Simulation summary

* VSe2 (R3m): rVV10 calculated bandgap 0.00 eV
* LaAgSi (I-4m2): r²SCAN (remark: doubtful) product of resistivity and electron mean free path along the c direction 51.01 10⁻¹⁶ Ω m²